Simulation summary

1. Ca2PtBi3 (R32): HSE06 (remark: doubtful: the cell and its end members may not have kept one structure) E_mix (ref. CaBi and PtBi, both P63/mmc) 103.7 meV per atom
2. CaPtBi2 (P-6m2): PBEsol (remark: doubtful: the cell and its end members may not have kept one structure) E_mix (ref. CaBi and PtBi, both P63/mmc) 159.4 meV per atom